DFT results

With PBE0-D3(BJ)//ωB97X-D3(BJ), we obtain for gaseous AlMe3 (name: trimethylaluminium (TMA)) an IP_vert of 9.52 eV and an IE_ad of 8.75 eV.